Computed values

monoclinic HfO2, copper in an interstitial position paired with a magnesium atom occupying a hafnium lattice site, lowest-energy structure taken separately for each charge
functional: HSE06
remark: the supercell may bias an open shell's anisotropy; not checked against measurements
strain derivative of the formation energy in charge state 0 under tensile biaxial strain in the (001) plane: -79 meV/%
strain coefficient of the formation energy for uniaxial stress along [100], tension positive, charge state q = 0: -61 meV/%

monoclinic InGaZnO4 (space group P2/m, No. 10), tin atom occupying an indium lattice site paired with a nitrogen atom occupying an oxygen lattice site, cations ordered, energetically most favourable configuration at each charge
functional: HSE06
remark: the pair may not be bound; the supercell may bias an open shell's anisotropy; not checked against measurements
biaxial strain coefficient of the formation energy ((001) plane, tensile strain positive) in charge state +1, Fermi energy at the valence-band maximum: 101 meV/%
slope of defect formation energy vs. tensile strain, uniaxial stress along [100], charge +1, Fermi level at the valence band edge: 17 meV/%